formula, system, method, remark, adsorption energy (negative if bound) [eV]
"CO2 adsorbed on dried amorphous SiO2, with strained, exposed Si and 1.4 free OH per nm²", "coverage 0.69 per nm², intact", r2SCAN+rVV10, "this method missed its lab check; one small patch, and a learned potential made the glass; the surface is metastable, as it has a lower form; at best metastable, as a reacted form is lower in r2SCAN+rVV10", -0.38
"NMe2Pr adsorbed on hydroxylated α-Al2O3(0001), with 15.3 bridging OH per nm²", "coverage 0.73 × 10¹⁴ cm⁻², molecular state", r2SCAN+rVV10, not checked against measurements, -0.82